DFT results

Formula  Symmetry  Theory  Remark  Result
Sm2BiTe  R-3m, rhombohedral  r²SCAN  -  modulus of rigidity 34 GPa; Young's modulus 86 GPa
CuSc6N4(110) surface  I4/mmm, tetragonal  r²SCAN  -  specific surface energy 1.2 J m⁻²
Ti2VWC4  P2/m, monoclinic  r²SCAN  -  formation energy per atom -0.6 eV/atom
Ba2CuTeO6  Cmc21, orthorhombic  r2SCAN+U  -  crystal density 6.52 g cm⁻³
Sn2GeTe3  P31, trigonal  r²SCAN  -  theoretical band-gap energy 0.6 eV
NaGe3O  R-3m, rhombohedral  HSE06  -  theoretical E_g (direct) 0.62 eV
Rb4FeCrO8  Pmn21, orthorhombic  r2SCAN+U  the magnetic order is undecided  maximum magnetic moment on an individual atom 1.43 Bohr magnetons; magnetic polarization J 0.09 T; energy change from FM to the most stable non-FM ordering 0.0 meV per magnetic atom
Ga7AsN6  R3, rhombohedral  r²SCAN  -  crystal density 6.08 g cm⁻³; energy above the convex hull of competing phases 151 meV atom⁻¹; cohesive energy per atom 4.15 eV/atom